Within DFT (r2SCAN), diffusion of the Al self-interstitial along the Σ7 (321)[-111] symmetric tilt grain boundary in CsCl-type RuAl (remark: not checked against measurements; the defect's lowest form includes an antisite, and might come apart) is found to have a defect formation energy at the boundary minus that of the same defect in bulk RuAl of -3.90 eV.